Computed values

When the gas-phase insertion ReCl5 + SiH2 → Re(SiH2Cl)Cl4 is calculated with ωB97X-D3(BJ) (remark: the bond is only partly broken in the product), the d(Re–Cl) of the broken bond in the product is 2.69 angstrom, the Mayer bond order between the formerly bonded Re and Cl atoms in the product is 0.32, the interatomic distance R(Re-Si) of the newly created bond in the product is 2.43 angstrom, the Mayer bond order of the new Re-Si bond in the product is 0.89, the interatomic distance R(Si-Cl) of the newly created bond in the product is 2.08 angstrom and the Mayer bond order of the new Si-Cl bond in the product is 1.01.